## tetragonal AgBiF4 in P4/mmm, No. 123
WC results
C11: 143.4 GPa
C12: 73.03 GPa

## monoclinic In4Ga2P5As in Pm, No. 6, neutral Ga vacancy (next to 4 P), supercell of 24 atoms
DFT-LDA results
remark: doubtful: the moment doesn't fit the electron count, so bands are partly filled on this k-mesh
net magnetic moment of the simulation cell (spin only): 0.754 μB
maximum local spin moment: 0.144 μB

## NpO2 in Fm-3m, (110) surface, 9.4 Å film
r2SCAN meta-GGA results
net magnetic moment μ: 1.00 μB/atom

## hexagonal CdO (cadmium monoxide) in P63mc, No. 186, neutral O vacancy (site 2 of 2), 32-atom cell, O-rich growth conditions
MACE-MPA-0 (machine-learned potential) results
formation energy: 2.77 eV

## trigonal ordered Ga0.875Al0.125Se0.625S0.375 in P3m1, No. 156, neutral Se vacancy (site 1 of 5), supercell of 48 atoms
HISS results
calculated largest gap near E_F: 1.457 eV
calculated gap between the highest occupied and lowest unoccupied levels: 1.457 eV

## (001) orthorhombic TaV2Si6 surface in C222, No. 21, film thickness 12.8 Å
r2SCAN+SOC results
DOS within ~0.2 eV of E_F: 0.522 states/eV per atom

## KCr4O8 in I4/m, neutral O vacancy (site 1 of 2), 26-atom cell
HSEsol results
net magnetic moment of the simulation cell (spin only): 20 μB
maximum local spin moment: 2.372 μB

## monoclinic CaWO4 (calcium wolframate) in P2/c, No. 13, (010) surface, film thickness 11.5 Å
HSE12+SOC results
conduction band minimum below the vacuum level: 2.78 eV

## orthorhombic HfZr2Co in Cmc21, No. 36
SevenNet-l3i5 (machine-learned potential) results
formation energy from the elements: -0.25 eV/atom

## cubic LuAlO3 (lutetium orthoaluminate) in Pm-3m, No. 221
HSE06 hybrid DFT results
atomic volume: 9.8 Å³/atom

## IrBiSe in P213, Te substituting for Bi, 1 in 8
DFT-LDA results
remark: doubtful
energy of substitution: 0.03 eV

## thortveitite-type dicobalt diphosphate
HSE06 hybrid DFT results
maximum local spin moment: 2.733 μB

## triclinic Rb2In2PoTe in P-1, No. 2
r2SCAN meta-GGA results
average distance between Te and its 2 nearest neighbours: 2.983 Å

## Mn2GeBr6 in C2/m
vdW-DF-C09 results
remark: doubtful: differences from other cells or methods may come from unequal k-meshes, smearings or other settings
average electron effective mass: 1.66 m₀

## AgS2 in Pa-3, (001) surface, 15.3 Å film
PET-OMAD-S (machine-learned potential) results
surface energy: 0.22 J m⁻²

## orthorhombic Zr4Ti2NbBi in Amm2, No. 38
r2SCAN meta-GGA results
speed of sound (shear waves, polycrystal): 1.894 km s⁻¹
elastic-constant Debye temperature T_D: 230.0 K

## hexagonal ordered ScP0.5As0.5 in P63/mmc, No. 194
DFT (PBEsol) results
atomic volume: 19.3 Å³/atom

## rhombohedral Ba2Pt6BGe in R-3m, No. 166, O-on-B substitution, substitution level 1/4
MACE-MPA-0 (machine-learned potential) results
energy of substitution: 0.00 eV

## rhombohedral Sc4In3N7 in R3, No. 146, Lu-on-Sc substitution (site 1 of 2), 25% Lu doping
HSE06 hybrid DFT results
cell length a: 8.600 Å
lattice constant c: 7.964 Å
mean dopant–neighbour distance over the 6 closest atoms: 2.321 Å
relative variation of the volume per atom: 2.715 %

## Hf2TiAl3 in P63/mmc
r2SCAN meta-GGA results
calculated band gap: 0.00 eV

## GaAl4P4As in Imm2, (100) surface, 3.9 Å film
N12-SX results
calculated band gap: 2.95 eV

## RuPSe in P21/c, (010) surface, 11.8 Å film
r2SCAN+D3(BJ)-ATM results
conduction band minimum below the vacuum level: 4.74 eV

## orthorhombic BaAu2SnSe4 in I222, No. 23
r2SCAN meta-GGA results
remark: doubtful
average electron effective mass: 0.39 m₀

## monoclinic ZrPtSSe3 in Cm, No. 8, atomically thin sheet, 2L
sX-LDA results
calculated direct gap E_g,dir: 0.844 eV

## orthorhombic La2Fe4AsPN2 in Amm2, No. 38
DFT-LDA results
remark: doubtful: it includes the strain energy of another functional's geometry
formation energy from the elements: -0.84 eV/atom

## CaY2Al9 in R-3m, Sr substituting for Y, 1 in 8
r2SCAN+SOC results
DOS within ~0.4 eV of E_F: 0.423 states/eV per atom

## (100) tetragonal YPtAg2 surface in I4/mmm, No. 139, film thickness 4.0 Å
DFT (PBEsol) results
surface energy: 1.42 J m⁻²

## HfSbS4 in C2/m, sheet, 1 layer
HSE06+D3(BJ) results
remark: doubtful: it includes the strain energy of another functional's geometry
formation energy from the elements: -0.92 eV/atom

## rhombohedral LaPt4CuGa2 in R-3m, No. 166, Si-on-Ga substitution, substitution level 1/8
HSE06 hybrid DFT results
DOS within ~0.4 eV of E_F: 0.330 states/eV per atom

## Mg3PdGa2Al3 in P-62m
PET-OMat-S (machine-learned potential) results
G_H: 20.91 GPa
Young's modulus E in the Hill approximation: 56.86 GPa
C11: 96.03 GPa
C12: 49.54 GPa
C13: 59.60 GPa
C33: 77.66 GPa

## (11-20) trigonal CaY2Te3 surface in P-3m1, No. 164, film thickness 8.7 Å
r2SCAN meta-GGA results
E_vac − E_F: 2.92 eV

## hexagonal Ba2Au2SnAs in P-6m2, No. 187, neutral As vacancy, supercell of 24 atoms
HSE06 hybrid DFT results
remark: doubtful
DOS within ~0.4 eV of E_F: 0.292 states/eV per atom